Compound, Symmetry, System, Theory, Remark, Result
I loss from SiH2I2* to give SiH2I* and I* on the Si-terminated (110) facet of Mo3Si already carrying 14.8 F adatoms per nm², -, slab cell with a surface area of 1.35 nm², harmonic transition-state theory on r2SCAN+rVV10//rev-vdW-DF2, "the same calculation in rev-vdW-DF2 missed its lab check on clean surfaces' barriers; the layer has a lower arrangement that the search missed; the surface itself rearranges; counts from the reactant's rearranged layer; the top may be too high, as its layer is in a higher form than the reactant's; may include a further rebuilding of the surface; only an estimate, as no saddle converged", "log₁₀ of the reaction probability per gas-surface collision at 300 °C, without blocking by the layer -21.5"
CoSi, P213, "free-standing 3.07 nm thick (100) film, 56 atomic layers, both faces Co/Si-terminated and cut 1.32 Å above the next Co/Si layer, 300 K, current along the more conductive in-plane <100> axis", r2SCAN, "not checked against measurements; magnetic here, unlike the bulk, perhaps spuriously; functionals differ widely on its moments", conductance per unit width in the ballistic limit (Fermi energy shifted by -0.2 eV) 7.80 G₀/nm; conductance per unit width in the ballistic limit (Fermi energy shifted by -0.1 eV) 4.71 G₀/nm; conductance per unit width in the ballistic limit (Fermi energy shifted by +0.1 eV) 5.17 G₀/nm; conductance per unit width in the ballistic limit (Fermi energy shifted by +0.2 eV) 5.73 G₀/nm
nitrogen vacancy near the interface of (1-100)-oriented GaN with SiO2, -, "6.2 Å from interface 1 on the GaN side, site with 4 Ga neighbors", HISS, one site in one model; shallow levels aren't counted, stable charge state at the VBM of GaN 3 e; thermodynamically stable charge state at EF = E_CBM in GaN -1 e
Hf(MeCp)N adsorbed on Hf/N-terminated HfN(100), -, -, r2SCAN+rVV10//rev-vdW-DF2, the same calculation in rev-vdW-DF2 missed its lab check, "formation energy relative to Hf(s), CH4(g), NH3(g) and H2(g) 4.77 eV"
amorphous In-Ga-Zn oxide (In:Ga:Zn = 2:1:3), -, "In atom (bonded to 5 O; to 6 O without the defect; 2.60 Å from the defect) at an O vacancy holding one H (charge -1; as H on metal; the missing O was bonded to 3 In; nearest metals In at 2.1 Å, In at 2.6 Å, In at 2.6 Å, Ga at 2.6 Å and Ga at 3.1 Å)", LAK on r2SCAN geometries, "such values missed their lab check, which had only other elements; a learned potential made the glass; the structure isn't a minimum in HSE06; it may ionize in a larger cell; metals trap two of the electrons, and in HSE06 such forms are almost never as stable as charge +1", ¹¹⁵In NQCC (C_Q) 279 MHz
amorphous Ga-Zn oxide (Ga:Zn = 2:1), -, "Ga atom (bonded to 4 O; 3.86 Å from the defect) at interstitial H (charge -1; as a hydroxyl; nearest metals Zn at 2.3 Å, Ga at 2.4 Å, Zn at 2.9 Å, Ga at 2.9 Å and Ga at 3.1 Å)", LAK on r2SCAN geometries, "such values missed their lab check; a learned potential made the glass; metals trap two of the electrons; includes a lasting rearrangement of the glass; the sign means little, as η is near 1", ⁷¹Ga quadrupole coupling constant (C_Q) 14.9 MHz
(101) face of alpha-cristobalite SiO2 carrying 4.9 hydroxyls per square nanometre as single silanols, -, "surface O atom (bonded to H and Si, and to Ru of the adsorbate; level with the adsorbate-free surface's top heavy atom) beside the adsorbed product of the step O-Ru(C5H5)* + HCOOH → O-Ru(O2CH)* + CpH (earlier: RuCp2 binds at O-H and loses Cp as CpH), surface coverage 0.61 nm⁻²", r2SCAN+rVV10, the product may have lower forms, bond distance R(O–H) 0.96 Å; bond distance R(O–Si) 1.68 Å; oxygen–ruthenium bond distance to the adsorbate 2.17 Å
gaseous WCl2Br2, -, name: dibromodichlorotungsten, binary-encounter-Bethe (BEB) theory on G0W0 levels//ωB97X-D3(BJ), not checked against measurements, σ_max (total electron-impact ionization) 20.4 Å²; peak position of the electron-impact ionization cross section 65 eV